Ga2AlBSb4 [P3m1]
functional: vdW-DF3-opt1
formation enthalpy: 0.12 eV/atom

Ti4AlSiC2 [P-6m2]
functional: rSCAN
formation enthalpy: -0.86 eV/atom

manganese germanide (Mn5Ge) [Cmmm]
functional: PET-OMat-S (machine-learned potential)
formation enthalpy: -0.09 eV/atom

InSbSSe2 [P3m1]
functional: rVV10
formation enthalpy: -0.42 eV/atom

hafnium zirconium nickel boride (HfZrNi4B4) [Cmmm]
functional: OFR2
remark: doubtful: it includes the strain energy of another functional's geometry
formation enthalpy: -0.68 eV/atom

ZnRh3 intermetallic [I4/mmm]
functional: r2SCAN+rVV10
formation enthalpy: -0.19 eV/atom

AuGaSiSe4 [I-4]
functional: DFT-PBEsol
formation enthalpy: -0.35 eV/atom

La4Sc intermetallic [R-3m]
functional: PET-MAD-S 1.6 (machine-learned potential)
formation enthalpy: 0.07 eV/atom

TiW2CN2 [P3m1]
functional: DFT (r2SCAN)
formation enthalpy: -0.67 eV/atom

In2Ga2Al2Sb5As [P1]
functional: MACE-MPA-0 (machine-learned potential)
formation enthalpy: -0.17 eV/atom

MgGa2 intermetallic [P-62m]
functional: rev-vdW-DF2
remark: doubtful: it includes the strain energy of another functional's geometry
formation enthalpy: -0.02 eV/atom
measured: MgGa2 (phase not stated): formation enthalpy = -34.2 kJ/mol (referred to solid Mg and solid Ga)

ordered Mg0.25Zn0.75Se [P-43m]
functional: r2SCAN-L
formation enthalpy: -0.93 eV/atom

TaPd2Al intermetallic [P4/mmm]
functional: MS0
formation enthalpy: -0.69 eV/atom

magnesium molybdenum oxide (Mg3MoO6) [R3]
functional: DFT (r2SCAN)
formation enthalpy: -2.64 eV/atom

AgHg2GaSe4 [I-42m]
functional: SOGGA
formation enthalpy: -0.28 eV/atom

TaNbSiGe [Pmm2]
functional: DFT (r2SCAN)
formation enthalpy: -0.24 eV/atom

zirconium tungsten carbide (Zr2W2C3) [Imm2]
functional: MS1
remark: doubtful: it includes the strain energy of another functional's geometry
formation enthalpy: -0.27 eV/atom

BaCaS2 [P63/mmc]
functional: DFT (LDA)
formation enthalpy: -2.44 eV/atom

GaSeBr [P21/m]
functional: SevenNet-0+D3(BJ) (machine-learned potential)
remark: doubtful: it relaxed to a cell whose proportions differ from the given one's by over 8%
formation enthalpy: -0.82 eV/atom

LaMnFeGe2 [I-4m2]
functional: DFT-PBEsol
formation enthalpy: -0.50 eV/atom

RbLiSeO4 [F-43m]
functional: WC
formation enthalpy: -1.41 eV/atom

hafnium gallium sulfide (HfGaS) [P4/nmm]
functional: r2SCAN-L
remark: doubtful: it includes the strain energy of another functional's geometry
formation enthalpy: -1.10 eV/atom

BaHSI [P63mc]
functional: r2SCAN+D3(BJ)-ATM
formation enthalpy: -1.61 eV/atom

CaYB2O6 [R-3]
functional: DFT-PBEsol
formation enthalpy: -2.78 eV/atom